Simulation summary

PET-OMAD-S (machine-learned potential) predicts that a neutral silicon vacancy (site 3 of 6) in Si8C7Ge [#25] (64-atom cell, from the pure elements) has a formation enthalpy of 5.8 eV.
BLYP predicts that neutral palladium on the nickel site in Ni2PdIrSi2 [#99] (24-atom cell, from the pure elements) (remark: doubtful: it includes the strain energy of another functional's geometry) has a formation enthalpy of 1.1 eV.
MS0 gives a neutral Rb vacancy in RbHS [Cmcm] (24-atom cell, from the pure elements) (remark: doubtful: it includes the strain energy of another functional's geometry) a formation enthalpy of 4.0 eV.
DFT-HSE06 gives a neutral W vacancy (next to 3 Se and 3 Te) in W3MoSe5Te3 [P1] (24-atom cell, from the pure elements) (remark: doubtful: it includes the strain energy of another functional's geometry) a formation enthalpy of 3.7 eV.
DFT-PBEsol predicts that a neutral Ca vacancy in Ca3Sn [P63/m] (24-atom cell, Ca-rich) has a formation enthalpy of 0.8 eV.
MACE-MPA-0 (machine-learned potential) predicts that a neutral chromium vacancy in CrCsTe2 [#160] (28-atom cell, from the pure elements) has a formation enthalpy of 1.5 eV.
SevenNet-0 (machine-learned potential) gives neutral gold on the platinum site in AgAu4Pt [#65] (36-atom cell, from the pure elements) a formation enthalpy of -0.1 eV.
HSE06+D3(BJ) gives neutral sulfur on the platinum site (site 4 of 5) in Pt5S4Se5Te [#156] (45-atom cell, from the pure elements) (remark: doubtful: it includes the strain energy of another functional's geometry) a formation enthalpy of 2.6 eV.
PET-OMat-S (machine-learned potential) gives a neutral tantalum vacancy (site 2 of 2) in NbTaP2 [#5] (36-atom cell, from the pure elements) a formation enthalpy of 3.7 eV.
SG4 gives a neutral Sn vacancy (site 5 of 6) in Sn3Ge3Si [Cm] (42-atom cell, from the pure elements) (remark: doubtful: it includes the strain energy of another functional's geometry) a formation enthalpy of 1.7 eV.
PET-OMAD-S (machine-learned potential) predicts that a neutral aluminum vacancy in AlCa2GeAs [#2] (30-atom cell, from the pure elements) has a formation enthalpy of 1.6 eV.
DFT-PBEsol predicts that a neutral Pt vacancy (site 2 of 3) in Mg2Pt5Au [Pbam] (32-atom cell, from the pure elements) has a formation enthalpy of 1.6 eV.
optB88-vdW gives a neutral yttrium vacancy (3-fold site) in AgPd2Y5 [#69] (32-atom cell, from the pure elements) (remark: doubtful: it includes the strain energy of another functional's geometry) a formation enthalpy of 1.8 eV.
LAK predicts that a neutral Ge vacancy (site 1 of 2) in Si4CGe3 [P-4m2] (64-atom cell, from the pure elements) (remark: doubtful: it includes the strain energy of another functional's geometry) has a formation enthalpy of 1.8 eV.
SevenNet-l3i5 (machine-learned potential) predicts that a neutral sulfur vacancy in ZnCu2GeS2Se2 [#42] (32-atom cell, from the pure elements) has a formation enthalpy of 2.0 eV.
DFT-PBEsol gives a neutral Ag vacancy (13-fold site) in Ca2ScAg3 [P4/mmm] (24-atom cell, from the pure elements) a formation enthalpy of 1.3 eV.
DFT-HSE06 gives a neutral Al-on-Y antisite in YPd2Al [P63/mmc] (32-atom cell, from the pure elements) (remark: doubtful: it includes the strain energy of another functional's geometry) a formation enthalpy of 1.4 eV.
DFT-PBEsol predicts that a neutral aluminum vacancy in AlMg3B8 [#191] (48-atom cell, from the pure elements) has a formation enthalpy of 2.4 eV.
AM05 predicts that neutral hafnium on the titanium site (site 1 of 2) in Ti3HfO8 [#71] (36-atom cell, from the pure elements) (remark: doubtful: it includes the strain energy of another functional's geometry) has a formation enthalpy of -1.3 eV.
r2SCAN+SOC predicts that a neutral ruthenium vacancy (next to 7 Ti and 1 W) in Ru4WTi3 [#166] (32-atom cell, from the pure elements) (remark: doubtful: it includes the strain energy of another functional's geometry) has a formation enthalpy of 1.8 eV.
DFT-PBEsol predicts that a neutral Mn-on-Na antisite (site 1 of 3) in Na2MnSiSe4 [P-4] (32-atom cell, from the pure elements) has a formation enthalpy of 2.7 eV.
rev-vdW-DF2 gives neutral zirconium on the hafnium site (site 1 of 2) in TaZrHf2S8 [#10] (24-atom cell, from the pure elements) (remark: doubtful: it includes the strain energy of another functional's geometry) a formation enthalpy of 0.2 eV.
MACE-MPA-0 (machine-learned potential) predicts that a neutral hydrogen vacancy in H2Pb3O3I2 [#2] (40-atom cell, from the pure elements) has a formation enthalpy of 1.2 eV.
DFT-PBEsol gives neutral indium on the yttrium site in In5CoY [#123] (28-atom cell, from the pure elements) a formation enthalpy of 3.1 eV.